DFT results

[r²SCAN with the gap of HSE06, with independent particles] Ca2Sr2As2O [I4/mmm, No. 139]: Im(ñ) of the film at 248 nm = 1.39, optical constant n of the film at a wavelength of 248 nm = 2.24
[r²SCAN, with independent particles] Nb2MgN3 [P6322, No. 182]: Im(ñ) of the film at 248 nm = 1.68, optical constant n of the film at a wavelength of 248 nm = 2.65
[r²SCAN, with independent particles] Al15Co17 [P4/mmm, No. 123]: Im(ñ) of the film at 248 nm = 1.62, optical constant n of the film at a wavelength of 248 nm = 2.80
[r²SCAN, with independent particles] CdAg2GeO4 [I-4, No. 82]: Im(ñ) of the film at 248 nm = 0.67, optical constant n of the film at a wavelength of 248 nm = 2.14
[r²SCAN+D4, with independent particles] Ta4C3Se2 [P-3m1]: Im(ñ) of the film at 248 nm = 1.91, optical constant n of the film at a wavelength of 248 nm = 2.67
[r²SCAN with the gap of HSE06, with independent particles] TaTiHf2Pb2BaKS12 [P-1, No. 2]: Im(ñ) of the film at 248 nm = 1.54, optical constant n of the film at a wavelength of 248 nm = 2.75
[r²SCAN with the gap of HSE06, with independent particles] VTiZnLiN4 [Pc, No. 7]: Im(ñ) of the film at 248 nm = 1.36, optical constant n of the film at a wavelength of 248 nm = 2.70
[r²SCAN with the gap of HSE06, with independent particles] Li14Mg4Cd2ZnSi7Te28 [I-4]: Im(ñ) of the film at 248 nm = 1.62, optical constant n of the film at a wavelength of 248 nm = 2.77
[r²SCAN, with independent particles] NbSc2C2N [P-3m1, No. 164]: Im(ñ) of the film at 248 nm = 2.02, optical constant n of the film at a wavelength of 248 nm = 2.84
[r²SCAN, with independent particles] AlRuMgB6 [Pbam, No. 55]: Im(ñ) of the film at 248 nm = 2.29, optical constant n of the film at a wavelength of 248 nm = 2.52
[r²SCAN with the gap of HSE06, with independent particles] Ti2Tl2O7 [P21, No. 4]: Im(ñ) of the film at 248 nm = 1.51, optical constant n of the film at a wavelength of 248 nm = 2.79
[r²SCAN with the gap of HSE06, with independent particles] GaBa2LiP2Se [I-4m2, No. 119]: Im(ñ) of the film at 248 nm = 1.93, optical constant n of the film at a wavelength of 248 nm = 2.87
[r²SCAN with the gap of HSE06, with independent particles] PbO [Ibam]: Im(ñ) of the film at 248 nm = 1.44, optical constant n of the film at a wavelength of 248 nm = 2.83
[r²SCAN, with independent particles] Bi4Rh4O13 [F-43m]: Im(ñ) of the film at 248 nm = 1.77, optical constant n of the film at a wavelength of 248 nm = 2.79
[r²SCAN with the gap of HSE06, with independent particles] Nb11In5O30 [R3m, No. 160]: Im(ñ) of the film at 248 nm = 1.32, optical constant n of the film at a wavelength of 248 nm = 2.87
[r²SCAN, with independent particles] Al3Hf3C5 [P63/mmc, No. 194]: Im(ñ) of the film at 248 nm = 1.43, optical constant n of the film at a wavelength of 248 nm = 2.78
[r²SCAN with the gap of HSE06, with independent particles] NbTaScO2N3 [Cmc21, No. 36]: Im(ñ) of the film at 248 nm = 1.38, optical constant n of the film at a wavelength of 248 nm = 2.77
[r²SCAN, with independent particles] RuRe2B6 [Cmcm, No. 63]: Im(ñ) of the film at 248 nm = 2.34, optical constant n of the film at a wavelength of 248 nm = 3.18
[r²SCAN with the gap of HSE06, with independent particles] bismuth silicon oxide (Bi12SiO20) [I23, No. 197]: Im(ñ) of the film at 248 nm = 0.71, optical constant n of the film at a wavelength of 248 nm = 3.07
[r²SCAN, with independent particles] Ta2HfSc6C6N3 [P-31m, No. 162]: Im(ñ) of the film at 248 nm = 1.62, optical constant n of the film at a wavelength of 248 nm = 2.72
[r²SCAN+D4, with independent particles] Li2LuCu2Te4 [R-3m]: Im(ñ) of the film at 248 nm = 1.96, optical constant n of the film at a wavelength of 248 nm = 2.99
[r²SCAN with the gap of HSE06, with independent particles] kesterite ZnAg2SiSe4: Im(ñ) of the film at 248 nm = 1.38, optical constant n of the film at a wavelength of 248 nm = 2.85
[r²SCAN with the gap of HSE06, with independent particles] In3GaSe4 [P3m1]: Im(ñ) of the film at 248 nm = 2.36, optical constant n of the film at a wavelength of 248 nm = 2.71
[r²SCAN+D4, with independent particles] W2TaB3 [Cmcm, No. 63]: Im(ñ) of the film at 248 nm = 2.36, optical constant n of the film at a wavelength of 248 nm = 2.80